First-principles data

Q: What does LAK give for a (11-20)-oriented In5As4Sb surface (R3m) (8.7 Å slab)?
A: The electron affinity is 3.82 eV.

Task: estimate the HSE06@PBE result for a (100)-oriented Ga3P2As surface (I-4m2) (5.8 Å slab).
Answer: electron affinity 4.78 eV

Q: What does HSEsol give for a (010)-oriented In2GaSb2As surface (Cm) (9.0 Å slab)?
A: The electron affinity is 3.75 eV.

Q: What does PBE0@PBE give for the (11-20) surface of MgZnSe2 (P3m1) (4.1 Å film)?
A: The electron affinity is 2.78 eV.

Task: estimate the PBE+D3(BJ) result for the (11-20) surface of GaAl4P5 (R3m) (5.8 Å film).
Answer: electron affinity 5.16 eV

Task: estimate the PBE result for a (110) slab of Si2N2O (ca. 9 Å thick, outermost nitrogen exchanged for phosphorus).
Answer: electron affinity 3.85 eV

Q: What does PBEsol give for the (100) surface of LaSbTe (P4/nmm) (8.7 Å film)?
A: The electron affinity is 4.22 eV.

Task: estimate the PBE0@PBE result for a two-dimensional crystal of WMoS4 (Cm) (1-layer-thick film).
Answer: electron affinity 3.33 eV

Task: estimate the r2SCAN result for a (110)-oriented YScN2 surface (P4/mmm) (11.7 Å slab).
Answer: electron affinity 2.91 eV

Q: What does PBE give for a two-dimensional crystal of Zr4S4TeSe3?
A: The electron affinity is 5.08 eV.

Task: estimate the HSEsol result for a (10-10)-oriented CaMgS2 surface (R-3m) (5.6 Å slab).
Answer: electron affinity 2.31 eV

Q: What does PBEsol give for a (010)-oriented Pb3S2Se surface (Immm) (9.0 Å slab)?
A: The electron affinity is 3.65 eV.

Task: estimate the LDA result for a sheet of SnPtS2Se2 (Pm) (2 layers) (remark: doubtful: the k-points may have missed a band edge, or a crossing of bands).
Answer: electron affinity 4.65 eV

Q: What does HSE06@PBE give for a (100)-oriented Pb5S4Se surface (C2/m) (6.2 Å slab)?
A: The electron affinity is 3.84 eV.

Task: estimate the PBE0@PBE result for a sheet of Bi5SbTe9 (Cm) (1 layer).
Answer: electron affinity 3.87 eV

Task: estimate the HSE06@PBE result for a two-dimensional crystal of 1T-HfSe2 (P-3m1) (4 layers thick).
Answer: electron affinity 4.73 eV

Task: estimate the PBE result for the (010) surface of InGa2P3 (Imm2) (17.7 Å film).
Answer: electron affinity 4.25 eV

Q: What does PBE give for a (11-20)-oriented MgZn3O4 surface (P3m1) (4.9 Å slab)?
A: The electron affinity is 3.94 eV.

Q: What does PBEsol give for a (010)-oriented Ge3STe2 surface (Cm) (4.0 Å slab)?
A: The electron affinity is 3.99 eV.

Task: estimate the rev-vdW-DF2 result for a (100)-oriented InAl2P3 surface (Cmc21) (12.0 Å slab).
Answer: electron affinity 4.02 eV

Task: estimate the r2SCAN result for a two-dimensional crystal of ZrS2.
Answer: electron affinity 5.25 eV

Q: What does r2SCAN give for substitutional F on the O site (site 3 of 3) in a sheet of SbAsO4 (substituted fraction x = 1/16) (remark: doubtful)?
A: The electron affinity is 4.90 eV.

Q: What does rev-vdW-DF2 give for a two-dimensional crystal of In2ClBr (Amm2) (3 layers thick) (remark: doubtful)?
A: The electron affinity is 3.36 eV.

Q: What does PBE give for a two-dimensional crystal of PbSe?
A: The electron affinity is 3.25 eV.

Task: estimate the PBEsol result for a (11-20)-oriented O3-type NaCrS2 surface (8.8 Å slab).
Answer: electron affinity 3.99 eV

Q: What does HSE03 give for a (11-20)-oriented Mg2SSe surface (R-3m) (9.4 Å slab)?
A: The electron affinity is 3.54 eV.

Q: What does PW91 give for a (11-20)-oriented Zn2SeTe surface (R3m) (8.4 Å slab)?
A: The electron affinity is 3.86 eV.

Q: What does HSE06 give for a two-dimensional crystal of NbOBrI (C2) (1-layer-thick film)?
A: The electron affinity is 4.21 eV.

Q: What does HSEsol give for a (110)-oriented ZnSnSb2 surface (I-42d) (4.4 Å slab)?
A: The electron affinity is 4.22 eV.

Q: What does PBEsol give for the (10-10) surface of wurtzite HgS (P63mc) (3.6 Å film)?
A: The electron affinity is 4.48 eV.

Task: estimate the rev-vdW-DF2 result for a (110)-oriented diamond cubic Si surface (9.6 Å film with H-terminated surfaces).
Answer: electron affinity 3.82 eV

In experiments on MgO (Fm-3m), the electron affinity is 1 eV.
Q: What does PBE give for the (110) surface of MgO (Fm-3m) (15.0 Å film)?
A: The electron affinity is 2.54 eV.